According to r2SCAN meta-GGA, SrCaN4 (space group C2) (+1% uniaxial strain along [010]) has a lowest optical phonon at the zone centre (negative if imaginary) of 142.8 cm⁻¹.